DFT results

Task: estimate the r²SCAN+rVV10 result for a free-standing (110) slab of tetragonal (P42/nmc) Hf0.5Zr0.5O2 with 6 cation layers (indexing cell: 3.6 × 3.6 × 5.2 Å, cation order: alternating Hf/Zr planes, biaxial strain: -3%, adsorbates: none) (remark: not checked against measurements).
Answer: normal stress along the film's 4.91 Å in-plane cell edge for bulk material under identical strain (compression negative) -18.27 GPa, in-plane stress σ orthogonal to the 4.91 Å cell vector (bulk reference at the same strain, + tensile, − compressive) -14.17 GPa and absolute in-plane shear stress of the equally strained bulk along the 4.91 Å lattice vector 0.00 GPa